Compound  Symmetry  Theory  Result
Mg6RhPd5  Cmmm  r²SCAN  ΔE_f -0.70 eV/atom
NbTeO₅  P1  r²SCAN  electron occupation of the 2p subshell per oxygen atom 4.9; VBM-referenced center of mass of the occupied O 2p partial DOS -2.87 eV